Simulation summary

Compound, Symmetry, Theory, Maximum local spin moment [μB]
Mn2K2Cs4O5, C2/m, PBE+U, 4.420